Simulation summary

Calculations on PtSi(011) with a Cu(111) overlayer with r²SCAN+rVV10 yield an interfacial cleavage energy of 2.83 J m⁻², a work of adhesion (capped at twice the metal surface energy) of 2.83 J m⁻², a Young–Dupré contact angle of 58 degrees and a film–substrate separation of 1.75 angstrom.

With r²SCAN+rVV10, we obtain for S-terminated Ti2SC(0001) with a Pd(111) overlayer (remark: this method failed its lab check) an interfacial cleavage energy of 2.14 J m⁻², a work of adhesion (capped at twice the metal surface energy) of 2.14 J m⁻² and a Young–Dupré contact angle of 82 degrees.

Calculations on Sn(100) on BaO-ended BaSnO3(001) (cubic perovskite structure) with r²SCAN+rVV10 (remark: this method failed a lab check: a work of adhesion's change between two substrates) yield an interfacial cleavage energy of 0.62 J m⁻², a work of adhesion (capped at twice the metal surface energy) of 0.62 J m⁻² and a Young–Dupré contact angle of 87 degrees.

With r²SCAN+rVV10, we obtain for AlInAs2(100) [zincblende (110)]/Cu2CdGeTe4(001) a work of separation (WoS) of 0.47 J m⁻², a minimum interfacial distance of 2.33 angstrom and an interface dipole Δ of -0.10 eV.

With r²SCAN+rVV10, we obtain for GaP(110)/Ga2AsP(100) [zincblende (110)], lattice match 3 an interfacial separation energy per unit area of 1.18 J m⁻², a minimum distance across the interface of 2.24 angstrom and an interface dipole Δ of 0.05 eV.

Calculations on Sb2S3(100)/AlP(110) with r²SCAN+rVV10 yield a work of separation (WoS) of 0.46 J m⁻², a minimum interfacial distance of 2.38 angstrom and an interface dipole Δ of -0.72 eV.

With r²SCAN+rVV10, we obtain for P4/nmm NdSF(001) on I4/mcm AgAuF4(100) a work of separation (WoS) of 1.58 J m⁻², a minimum interfacial distance of 2.18 angstrom and an interface dipole Δ of -0.86 eV.

With r²SCAN+rVV10, we obtain for LaMg3(111)/TaSi2(10-11) a work of separation (WoS) of 2.71 J m⁻², a minimum interfacial distance of 2.58 angstrom and a contact potential difference Φ(LaMg3) − Φ(TaSi2) of -1.60 eV.

With r²SCAN+rVV10, we obtain for La2Hf2O7(110)/ScAuSn(110) a work of separation (WoS) of 1.02 J m⁻², a minimum interfacial distance of 1.93 angstrom and an interface dipole Δ of -1.35 eV.

Calculations on HfSe3(001)/MgGeN2(010) with r²SCAN+rVV10 yield a work of separation (WoS) of 0.39 J m⁻², a minimum interfacial distance of 2.90 angstrom and an interface dipole Δ of -0.29 eV.

Calculations on PdGa(100)/BaAg2(011) with r²SCAN+rVV10 yield a work of separation (WoS) of 1.51 J m⁻², a minimum interfacial distance of 2.58 angstrom and a contact potential difference Φ(PdGa) − Φ(BaAg2) of 2.12 eV.

Calculations on Cmcm HfGe2(010) on Cmcm Sr3Sn2O7(100) with r²SCAN+rVV10 (remark: this method failed a lab check: work of separation) yield a work of separation (WoS) of 1.02 J m⁻².

Calculations on BP(111)A/cubic GaN(111)B, lattice match 4 with r²SCAN+rVV10 yield an interfacial separation energy per unit area of 4.68 J m⁻², a minimum distance across the interface of 1.59 angstrom and an interface dipole Δ of 1.36 eV.

With r²SCAN+rVV10, we obtain for Cu3Au(111)/Pt2Si3(0001) a work of separation (WoS) of 2.50 J m⁻², a minimum interfacial distance of 2.27 angstrom and a contact potential difference Φ(Cu3Au) − Φ(Pt2Si3) of 0.69 eV.

With r²SCAN+rVV10, we obtain for hexagonal MoTe2(0001)/InGaSb2(112) [zincblende (110)] a work of separation (WoS) of 0.24 J m⁻², a minimum interfacial distance of 3.75 angstrom and an interface dipole Δ of 0.02 eV.

With r²SCAN+rVV10, we obtain for CuGaSe2(110)/ZnSiAs2(110) an interfacial separation energy per unit area of 1.45 J m⁻², a minimum distance across the interface of 2.34 angstrom and an interface dipole Δ of -0.03 eV.

Calculations on Ba3V2O8(0001)/Al5C3N(0001) with r²SCAN+rVV10 yield a work of separation (WoS) of 0.58 J m⁻², a minimum interfacial distance of 1.98 angstrom and an interface dipole Δ of -2.55 eV.

Calculations on Nb4N5(001)/α-W(100) with r²SCAN+rVV10 yield a work of separation (WoS) of 5.99 J m⁻², a minimum interfacial distance of 2.00 angstrom and a contact potential difference Φ(Nb4N5) − Φ(W) of -1.20 eV.

With r²SCAN+rVV10, we obtain for Zr(0001)/Ge2As2Te5(0001) (remark: this method failed a lab check: work of separation) a work of separation (WoS) of 2.17 J m⁻².

Calculations on Nb3Te4(10-10)/FeAs2(010) with r²SCAN+rVV10 (remark: this method failed a lab check: work of separation) yield a work of separation (WoS) of 1.02 J m⁻².

With r²SCAN+rVV10, we obtain for AgInS2(101)/ZnCl2(010) a work of separation (WoS) of 0.66 J m⁻², a minimum interfacial distance of 2.23 angstrom and an interface dipole Δ of -0.33 eV.

Calculations on Pnma ScAlO3(001) on P-3m1 SrMg2N2(10-11) with r²SCAN+rVV10 yield a work of separation (WoS) of 0.99 J m⁻², a minimum interfacial distance of 2.07 angstrom and an interface dipole Δ of 0.78 eV.

With r²SCAN+rVV10, we obtain for HfSi2(010)/AgCuS(010) (remark: this method failed a lab check: work of separation) a work of separation (WoS) of 2.19 J m⁻².

With r²SCAN+rVV10, we obtain for RbIO3(11-20)/InGaSb2(100) [zincblende (110)] a work of separation (WoS) of 0.50 J m⁻², a minimum interfacial distance of 2.33 angstrom and an interface dipole Δ of -1.41 eV.